Simulation summary

We ran DFT (r2SCAN) on a Zn atom (neighbours O at 1.99, 2.00 and 2.03 Å; H at 1.73 Å; nearest metal Zn at 2.73 Å; 1.73 Å from the defect) at an O vacancy with one H 2.3 Å away (charge +1; as H on metal; the missing O was bonded to 1 In, 1 Ga and 1 Zn; the metals nearest to the vacant site are In at 2.1 Å, Zn at 2.4 Å, Ga at 3.3 Å, In at 3.5 Å and Zn at 3.7 Å) in a-InGaZnO₄ at a low density of 5.24 g/cm³ (remark: such values missed their lab check; a learned potential made the glass; includes a lasting rearrangement of the glass) and found that its ⁶⁷Zn quadrupole coupling constant (C_Q) is 14.1 MHz and its EFG asymmetry parameter η is 0.86. We ran ωB97M-V/SMD//B3LYP-D4 on Hf–O bond cleavage by H₃PO₄ in the hafnium silicate cluster model Hf(OH)₃-OSi(OH)₃ in aqueous solution (3 further explicit waters, etchant at 1 mol/L, a path on which the metal first binds the new group) (remark: this method missed its lab check; includes the metal's uptake of water; the metal may hold too few waters; forms with a further bridge, which can be much lower, were left out) and found that its Eel(product complex) − Eel(separated reactants) is -162.7 kJ/mol. We ran optB88-vdW//rev-vdW-DF2 on CF₃CHO* → CF₃CO* + H* on Ir(100) (remark: the same calculation in rev-vdW-DF2 missed its lab check; no saddle was found on the path) and found that its maximum energy along the proposed reaction path, relative to the adsorbed reactant is 0.01 eV and its energy of the highest point on the proposed path relative to the gas-phase reactant is -1.36 eV. We ran r2SCAN molecular dynamics on one impact of a neutral 5 eV H atom on freestanding monolayer h-BN (incident along the normal, on a line that passes 0.71 Å from B at the top and 0.73 Å from N at the top, slab at 0 K) (remark: not checked against measurements; one trajectory, not a mean) and found that its number of target bonds broken and not re-formed is 0.00. We ran HSE06 on r2SCAN geometries on an O atom (bonded to 2 Ga and 2 Zn at 1.90 to 2.05 Å) in In-Ga-Zn oxide (amorphous, 2:1:2 metal atomic ratio) (defect-free, quenched sample 6) (remark: such values missed their lab check; a learned potential made the glass) and found that its nuclear quadrupole coupling constant C_Q of ¹⁷O is -2.42 MHz. When a C atom (bonded to 3 H and Si; C-Si 1.85 Å; one of 5 alike) of intact adsorbed SiMe3(NHSiMe3) on clean β-Si₃N₄(0001) surface (coverage 0.67 per nm²) is calculated with r2SCAN on r2SCAN+rVV10 geometries (remark: the surface is metastable, as it has a lower form; at best metastable, as a reacted form is lower), the atoms-in-molecules (AIM) charge on C in the ground state is -0.70 e, the net Bader charge of the core-ionized carbon atom, core-hole charge included is -1.41 e, the Bader electron gain ΔN of the adsorbate in response to core ionization (overestimates the transferred charge) is 0.12 and the initial-state C 1s CLS range over like atoms (max − min) is 0.63 eV. When a carbon-on-nitrogen substitution neighboring a carbon-on-nitrogen substitution in wurtzite aluminum nitride (charge +3, spin 1/2, about Cs symmetry, nucleus: Al with 3 N at 1.85 to 1.86 Å and 2 C at 2.05 to 2.30 Å, 2.05 Å from the atom with the most spin) is calculated with r2SCAN on HSE06 geometries (remark: the isotropic part lacks core polarization), the isotropic component of the aluminum-27 hyperfine interaction is 98.3 MHz and the ²⁷Al anisotropic hyperfine constant b (A∥ = a + 2b) is 9.01 MHz. We ran DFT (r2SCAN) on a carbon-on-oxygen substitution neighboring an aluminum-on-zirconium substitution in ordered Hf₀.₅Zr₀.₅O₂ (space group Pc, #7) (polar orthorhombic phase, Hf and Zr in alternate (001) planes, charge +3, at a 3-fold site of O, C1 symmetry) and found that its interatomic distance d_C–O from the defect C, averaged over 2 adjacent O atoms is 1.300 Å, its interatomic distance d_Al–O from the defect Al, averaged over 3 adjacent O atoms is 1.831 Å and its total spin magnetic moment is 0 Bohr magnetons.